Formula; Symmetry; Case; Method; Remark; Result
PtLi₇; Fm-3m; +3% equibiaxial strain in (001); r2SCAN; doubtful: the k-mesh, or the interpolation on it, may be too coarse; density of states within about 0.2 eV of the Fermi level 0.339 states/eV per atom
Pb4TiRuO8; Cmmm; -; r2SCAN; -; volume 14.2 Å³/atom
C₈H₆Te₂; P2₁/c; -; G0W0+BSE; -; "binding energy of the lowest direct exciton 0.696 eV; energy of the lowest bright exciton 2.659 eV; refractive index at 589 nm with excitons 2.218"
PtZr₃S₆Se₂; R-3m; -; r²SCANh; -; calculated band gap 0.96 eV
Cd3Hg3S2Te4; Pm; -; Stillinger-Weber (force field); -; lowest optical phonon at the zone centre (negative if imaginary) 37.82 cm⁻¹
TaRuW₂Mo₂; I4/mmm; -; r2SCAN; -; "density 14.75 g/cm³; mean distance to the nearest neighbour 2.730 Å; lattice constant a 4.461 Å; lattice constant c 19.04 Å; mean distance from the Ru site to its 8 nearest neighbours 2.728 Å"
PtTa₂Te₆; C2/m; -; r²SCAN+D3(BJ); -; volume 26.5 Å³/atom
K₂AuCuTe₂; C2/m; -; PBEsol; -; formation energy -0.55 eV/atom